compound	symmetry	case	method	remark	result
Au8Sb (110)	I4/mmm, no. 139	12.6 Å slab	MS0	-	density of states within about 0.2 eV of the Fermi level 0.383 states/eV per atom
MgSc3Fe2 (110)	P4/mmm, no. 123	4.4 Å slab	DFT (PBEsol)	-	density of states within about 0.2 eV of the Fermi level 1.344 states/eV per atom
InAuCuBi (11-20)	P3m1, no. 156	8.7 Å slab	DFT-LDA	-	density of states within about 0.2 eV of the Fermi level 0.554 states/eV per atom
Co2PtNi8 (001)	C2/m, no. 12	10.7 Å slab	DFT (PBEsol)	-	density of states within about 0.2 eV of the Fermi level 1.287 states/eV per atom; spin polarisation near the Fermi level -73.24 %; largest spin moment on one atom 1.994 μB
VRh (110)	P4/mmm, no. 123	21.0 Å slab	vdW-DF	-	density of states within about 0.2 eV of the Fermi level 1.135 states/eV per atom
CoNi3Cu2 (0001)	P-3m1, no. 164	12.2 Å slab	HSE06 hybrid DFT	-	density of states within about 0.2 eV of the Fermi level 0.301 states/eV per atom; spin polarisation near the Fermi level -8.74 %; largest spin moment on one atom 2.234 μB
Pd4Al (001)	P213, no. 198	13.2 Å slab	HISS	-	density of states within about 0.2 eV of the Fermi level 0.225 states/eV per atom
Ag3Al7	C2/m	(110) surface, 11.5 Å film	HSE06 hybrid DFT	-	density of states within about 0.2 eV of the Fermi level 0.310 states/eV per atom
UNi2P2	I4/mmm	-	DFT-LDA	-	density of states within about 0.2 eV of the Fermi level 1.379 states/eV per atom; spin polarisation near the Fermi level 36.43 %; largest spin moment on one atom 1.073 μB
AuSnAs (11-20)	P3m1, no. 156	5.9 Å slab	DFT (PBEsol)	-	density of states within about 0.2 eV of the Fermi level 0.292 states/eV per atom
La3Cu (110)	P4/mmm, no. 123	7.7 Å slab	r2SCAN meta-GGA	doubtful	density of states within about 0.2 eV of the Fermi level 1.379 states/eV per atom
Pd4As (001)	P-421c, no. 114	11.3 Å slab	r2SCAN meta-GGA	-	density of states within about 0.2 eV of the Fermi level 0.581 states/eV per atom